DFT-PBE predicts that a (001)-oriented surface of fcc Al (8.1 Å film) has a density of states within about 0.2 eV of the Fermi level of 0.436 states/eV per atom.

DFT-PBE gives a (001)-oriented surface of orthorhombic Ti2NbN3 (space group Immm, No. 71) (13.7 Å film) a density of states within about 0.2 eV of the Fermi level of 0.423 states/eV per atom.

optB86b-vdW gives the (11-20) surface of Si2CGe (space group R3m) (10.1 Å film) a density of states within about 0.2 eV of the Fermi level of 0.296 states/eV per atom.

DFT (LDA) predicts that a (001) film of Ag (about 10 Å thick, with Fe for the outermost Ag) has a density of states within about 0.2 eV of the Fermi level of 1.340 states/eV per atom, a spin polarisation near the Fermi level of -77.17 % and a largest spin moment on one atom of 3.057 μB.

DFT-PBEsol predicts that a (10-10)-oriented surface of rhombohedral Nb2CN (space group R-3m, No. 166) (3.6 Å film) has a density of states within about 0.2 eV of the Fermi level of 0.486 states/eV per atom.

DFT (LDA) gives a (010)-oriented surface of orthorhombic TaAl (space group Cmmm, No. 65) (14.8 Å film) a density of states within about 0.2 eV of the Fermi level of 0.526 states/eV per atom.

DFT-r2SCAN gives the (10-10) surface of WAl5 (space group P6322) (8.4 Å film) a density of states within about 0.2 eV of the Fermi level of 0.444 states/eV per atom.

DFT-PBEsol gives a (010)-oriented surface of hexagonal TiMoSi2 (space group P-6m2, No. 187) (4.4 Å film) a density of states within about 0.2 eV of the Fermi level of 0.912 states/eV per atom.

rev-vdW-DF2 gives a sheet of monoclinic TiCrS4 (space group P2/m, No. 10) (1 layer) a density of states within about 0.2 eV of the Fermi level of 0.313 states/eV per atom, a spin polarisation near the Fermi level of 72.89 % and a largest spin moment on one atom of 2.174 μB.

DFT-PBE predicts that a (110)-oriented surface of tetragonal ordered Mg0.5Hg0.5S (space group P4/mmm, No. 123) (16.3 Å film) has a density of states within about 0.2 eV of the Fermi level of 0.201 states/eV per atom.

DFT-PBEsol gives a (110)-oriented surface of tetragonal AlCu (space group P4/mmm, No. 123) (4.0 Å film) a density of states within about 0.2 eV of the Fermi level of 0.355 states/eV per atom.

DFT-r2SCAN predicts that a (10-10)-oriented surface of hexagonal Pd2Si (space group P-62m, No. 189) (11.2 Å film) has a density of states within about 0.2 eV of the Fermi level of 0.243 states/eV per atom.

DFT (LDA) predicts that a (110)-oriented surface of orthorhombic FePtNi2 (space group Pmmm, No. 47) (6.2 Å film) (remark: doubtful) has a density of states within about 0.2 eV of the Fermi level of 1.215 states/eV per atom.

DFT (LDA) gives a (0001)-oriented surface of rhombohedral InCu3O2 (space group R-3m, No. 166) (9.7 Å film) a density of states within about 0.2 eV of the Fermi level of 0.056 states/eV per atom.

DFT-PBE gives a (001)-oriented surface of rutile VO2 (space group P4_2/mnm, No. 136) (4.3 Å film) a density of states within about 0.2 eV of the Fermi level of 0.348 states/eV per atom, a spin polarisation near the Fermi level of 98.86 % and a largest spin moment on one atom of 0.644 μB.

DFT-PBEsol gives a (10-10) film of ZrN (about 8 Å thick) a density of states within about 0.2 eV of the Fermi level of 0.388 states/eV per atom.

DFT-PBE gives the (100) surface of CrFe4 (space group C2/m) (17.2 Å film) (remark: doubtful) a density of states within about 0.2 eV of the Fermi level of 0.820 states/eV per atom, a spin polarisation near the Fermi level of 18.28 % and a largest spin moment on one atom of 2.638 μB.

DFT-PBEsol gives the (0001) surface of alpha-Ti (space group P63/mmc) (9.2 Å film) a density of states within about 0.2 eV of the Fermi level of 1.673 states/eV per atom.

DFT-PBEsol predicts that a (001)-oriented surface of monoclinic ordered NiGe0.5Si0.5 (space group P2_1, No. 4) (9.2 Å film) has a density of states within about 0.2 eV of the Fermi level of 0.314 states/eV per atom.

DFT-PBEsol predicts that the (0001) surface of rhombohedral Sb (space group R-3m) (18.4 Å film) has a density of states within about 0.2 eV of the Fermi level of 0.123 states/eV per atom.

DFT-PBE predicts that a (100)-oriented surface of tetragonal RuPd2NiGe2 (space group P4/nmm, No. 129) (3.6 Å film) has a density of states within about 0.2 eV of the Fermi level of 1.017 states/eV per atom.

DFT-PBEsol gives the (100) surface of Co3Ag (space group Pmmn) (8.2 Å film) a density of states within about 0.2 eV of the Fermi level of 1.061 states/eV per atom, a spin polarisation near the Fermi level of -74.89 % and a largest spin moment on one atom of 1.876 μB.

DFT-PBEsol predicts that a (11-20)-oriented surface of rhombohedral PtIr (space group R-3m, No. 166) (5.5 Å film) has a density of states within about 0.2 eV of the Fermi level of 1.765 states/eV per atom.

DFT-PBEsol predicts that the (010) surface of WMo4 (space group Fmmm) (4.4 Å film) has a density of states within about 0.2 eV of the Fermi level of 0.985 states/eV per atom.

DFT-PBEsol predicts that a (100)-oriented surface of orthorhombic NiB (space group Cmcm, No. 63) (8.7 Å film) has a density of states within about 0.2 eV of the Fermi level of 0.401 states/eV per atom.

PBE+D3(BJ) predicts that trigonal NbSSe (space group P-3m1, No. 164) has a density of states within about 0.2 eV of the Fermi level of 0.886 states/eV per atom.

DFT-PBEsol predicts that the (110) surface of VAl (space group P4/mmm) (7.6 Å film) has a density of states within about 0.2 eV of the Fermi level of 0.793 states/eV per atom.

DFT-PBE gives a (111)-oriented surface of L12 VPt3 (9.0 Å film) a density of states within about 0.2 eV of the Fermi level of 1.211 states/eV per atom, a spin polarisation near the Fermi level of 60.18 % and a largest spin moment on one atom of 1.202 μB.

DFT-PBE gives monoclinic BiAs (space group C2/m, No. 12) (remark: doubtful) a density of states within about 0.2 eV of the Fermi level of 0.094 states/eV per atom.

DFT-PBEsol gives a (001) film of ThGe2 (about 10 Å thick) a density of states within about 0.2 eV of the Fermi level of 0.577 states/eV per atom.

DFT-PBE gives a (11-20)-oriented surface of WC-type MoN (5.7 Å film) a density of states within about 0.2 eV of the Fermi level of 0.477 states/eV per atom.

DFT-r2SCAN predicts that rhombohedral Ag2Al5 (space group R-3m, No. 166) has a density of states within about 0.2 eV of the Fermi level of 0.316 states/eV per atom.